Simulation summary

HSE06 on r2SCAN geometries gives a Zn atom (bonded to 4 O; 3.88 Å from the defect) at an O vacancy (charge 0; the missing O was bonded to 4 Zn; nearest metals Zn at 1.4 Å, Zn at 1.6 Å, Zn at 1.7 Å, Zn at 2.3 Å and Zn at 3.1 Å) in indium zinc oxide (amorphous, 1 In per 2 Zn) (remark: such values missed their lab check; a learned potential made the glass) a C_Q (e²qQ/h) of ⁶⁷Zn of 34.2 MHz. LAK on r2SCAN geometries gives a Zn atom (neighbours O at 1.94, 1.95 and 2.01 Å; H at 1.66 Å; nearest metal In at 2.94 Å; 1.66 Å from the defect) at an O vacancy with one H 4.4 Å away (charge -1; as H on metal; the missing O was bonded to 2 In and 2 Zn; the metals nearest to the vacant site are In at 1.8 Å, In at 2.0 Å, Zn at 2.2 Å, Zn at 3.2 Å and In at 3.5 Å) in amorphous In-Zn oxide (In:Zn = 2:1) (remark: such values missed their lab check; a learned potential made the glass; the structure isn't a minimum in HSE06; it may ionize in a larger cell; metals trap two of the electrons, and in HSE06 such forms are almost never as stable as charge +1) a C_Q (e²qQ/h) of ⁶⁷Zn of 16.8 MHz and a quadrupolar asymmetry of 0.35.